LDA run on Zr3Te2 [I4/mmm], neutral Te vacancy, 25-atom cell, Zr-rich (remark: doubtful: it includes the strain energy of another functional's geometry) finished: ΔEf = 1.69 eV
LAK run on AsIn6P5 [Pmm2], neutral In vacancy defect (site 2 of 4), 24-site supercell, all Δμ = 0 relative to the elemental phases (remark: doubtful: it includes the strain energy of another functional's geometry) finished: ΔEf = 5.05 eV